{"formula": "amorphous InGaZnO4", "case": "O atom (bonded to 3 Ga and 1 Zn; 2.54 Å from the defect) at interstitial H (charge +1; as a hydroxyl; nearest metals Ga at 2.4 Å, In at 2.6 Å, Ga at 2.8 Å, Ga at 2.9 Å and Zn at 3.0 Å)", "xc": "r²SCAN", "remark": "not checked against measurements; a learned potential made the glass; includes a lasting rearrangement of the glass; without the cell's charged background, about 0.2 eV higher per unit of positive charge; with the core hole its sign may differ", "initial-state O 1s binding-energy shift (relative to its element's mean in the defect-free film) [eV]": 0.25, "initial-state O 1s binding-energy shift (relative to the same atom without the defect) [eV]": -0.10}